First-principles data

- GaAl7N8 in Cm, No. 8, Cr interstitial (Cr(i)), alloy with ordered site occupancies: DD-RSH-CAM nearest-neighbour Cr–N distance, charge state -1 1.95 Å, nearest-neighbour Cr–N distance, charge state -2 1.94 Å